We ran rev-vdW-DF2 on the reaction Mo(Cp)* + H* → Mo* + CpH* on Si-terminated Mo5Si3(110) and found that its TS Mo···C distance (bond cleavage) is 3.10 Å, its C–H distance in the transition state, forming bond is 1.10 Å, its imaginary frequency of the transition state (magnitude, rigid slab) is 66 1/cm, its net Bader charge on the adsorbate in the activated complex is -0.71 e and its change in forward activation energy on including zero-point energy is 0.02 eV. We ran rev-vdW-DF2 on the reaction MoHCp(CO)3* → MoHCp(CO)2* + CO* on Mo(110) precovered with 9.1 NH per nm² (surface cell area 1.75 nm²) (remark: the layer has a lower arrangement that the search missed) and found that its TS Mo···C distance (bond cleavage) is 2.96 Å, its imaginary frequency of the transition state (magnitude, rigid slab) is 151 1/cm, its net Bader charge on the adsorbate in the activated complex is -2.47 e and its change in forward activation energy on including zero-point energy is -0.01 eV.